[r2SCAN+D3(BJ)-ATM] scandium oxide bromide (ScOBr) (Pmmn, #59), ultrathin sheet, 3 layers: cleavage energy = 0.2 J/m2